Calculated properties

| formula | space group | system | functional | result |
|---|---|---|---|---|
| MoWSe2Te2 | #187 | (0001) plane strained biaxially by -1.2% | PBEsol0 | calculated band gap 1.58 eV |
| SbAlP2 | #160 | - | DFT (LDA) | formation enthalpy -0.01 eV/atom |
| defect chalcopyrite Ga2CdSe4 | - | (001) plane strained biaxially by +1.5% | DFT (r2SCAN) | strain energy E_s 1.493 meV per atom; average in-plane normal stress (+ tensile, − compressive) 0.605 GPa |
| Pb2SSe | - | sheet, +2% uniaxial strain along a shortest lattice vector | GLLB-SC | calculated minimum direct band gap 2.271 eV |
| alpha-quartz SiO2 | #154 | uniaxially strained by -1% along [11-20] | non-SCC DFTB (tight binding) | strain energy E_s 0.241 meV per atom; stress along the uniaxial loading direction (positive for tension) -0.634 GPa |
| Mn2NiSrO6 | #12 | - | PBE+U | highest spin moment of any atom 3.600 μB |
| beta-Sn3N4 | - | - | PET-MAD-S 1.6 (machine-learned potential) | minimum optical phonon frequency ω_min at the Γ point (imaginary modes negative) 43.25 cm-1 |
| wurtzite ZnSe | - | - | SevenNet-0 (machine-learned potential) | minimum optical phonon frequency ω_min at the Γ point (imaginary modes negative) 57.24 cm-1 |